DFT results

| formula | space group | theory | result |
|---|---|---|---|
| Y₂Zn₃Si | Pmm2 | r²SCAN | Y 4d electron count per atom (filled states) 2.4; band center ε_4d − E_F of occupied Y states -2.03 eV; Zn 3d electron count per atom (filled states) 9.9; band center ε_3d − E_F of occupied Zn states -7.44 eV; Si 3p electron count per atom (filled states) 3.6; band center ε_3p − E_F of occupied Si states -2.68 eV |
| WPd₂Pt₃ | Cmmm | r²SCAN | electronic DOS at the Fermi energy 0.59 per eV per atom |
| Fe₂NbS₃ | P2₁/m | r2SCAN+rVV10 | Pugh's ratio B/G 1.62; v_l 3.79 km/s; transverse elastic wave velocity v_t 2.20 km/s; Debye velocity 2.45 km/s; Debye temperature (Θ_D) 276 K; lower limit of lattice thermal conductivity 0.66 W/(m K) |
| Ra₂GdCu₂CoO₇ | Pmmm | r2SCAN+U | formation energy -2.1 eV/atom |
| Nb₂PtGa | Pmmm | r²SCAN | Nb 4d partial density of states at the Fermi level per eV per Nb atom 0.84; Pt 5d partial density of states at the Fermi level per eV per Pt atom 0.43; Ga 4s partial density of states at the Fermi level per eV per Ga atom 0.075; Ga 4p partial density of states at the Fermi level per eV per Ga atom 0.23 |
| CoZr₂S₄ | Cm | r²SCAN | band-gap shift per unit pressure -3.6 meV/GPa; calculated hydrostatic deformation potential of the gap (dE_g/dlnV) 0.24 eV; calculated slope of the minimum direct gap vs. ln(V/V_0) 2.19 eV; logarithmic volume derivative of the magnetic moment 1.91; inverse volume compressibility 67.6 GPa |
| MoNi₂Pt₂ | C2/m | r²SCAN | L* (CIELAB colour) 87; a* -1; b* 0.00; C* value in CIELAB color space 1 |
| Na₄(O₂)F₆ | P1̄ | r²SCAN | cell volume per atom 13 A^3/atom |